Task: estimate the r2SCAN result for Li2CuSbS4 in Pc (biaxial ε_∥ = +2%, (001) plane).
Answer: maximum distance from S to its first-shell neighbors 2.504 Å and lattice strain perpendicular to the (001) planes -1.629 %

Q: What does r2SCAN+D3(BJ) give for HfTaS2Se2 in C2/m (biaxial ε_∥ = -1.5%, (100) plane)?
A: The maximum distance from S to its first-shell neighbors is 2.515 Å and the lattice strain perpendicular to the (100) planes is 0.597 %.

Task: estimate the HSE06+D3 result for HfTiS3Se in Pm (biaxial ε_∥ = +1.5%, (100) plane).
Answer: maximum distance from S to its first-shell neighbors 2.531 Å and lattice strain perpendicular to the (100) planes -0.560 %

Task: estimate the HSE06+D3 result for hafnium trisulfide in Cmcm.
Answer: maximum distance from S to its first-shell neighbors 2.693 Å

Task: estimate the r2SCAN+D3(BJ) result for Ta2PdS6 in C2/m (biaxial ε_∥ = +2%, (100) plane).
Answer: maximum distance from S to its first-shell neighbors 2.605 Å and lattice strain perpendicular to the (100) planes -1.012 %

Q: What does PBEsol give for CCoTS in Fmm2 (uniaxial [010] strain of -1%)?
A: The maximum distance from S to its first-shell neighbors is 2.474 Å and the mean transverse normal strain is 0.341 %.

Task: estimate the HSE06+D3 result for C4H6N2S2Sn in Pmmn (at 4 GPa).
Answer: maximum distance from S to its first-shell neighbors 1.589 Å and ΔV/V -18.12 %

Q: What does r2SCAN give for Lu2S3 in Pnma (+1% uniaxial strain along [001])?
A: The maximum distance from S to its first-shell neighbors is 2.806 Å and the mean transverse normal strain is -0.260 %.